Computed values

Formula	Symmetry	Case	Theory	Remark	Isotropic on-site force constant of W [eV/Å²]
zinc blende GaP	F4̄3m	W substitutional on Ga, defect charge of -1	hybrid DFT (HSE06)	from a small supercell, whose images affect the defect strongly	23.2